Computed values

| crystal | symmetry | method | remark | ΔE_mix vs. P3m1 Pb2SiGe3 and P3m1 Pb2SiC3 [meV per atom] |
|---|---|---|---|---|
| Pb2SiGe2C | #156 | r2SCAN+rVV10 | doubtful: it includes the strain energy of another functional's geometry | 64.88 |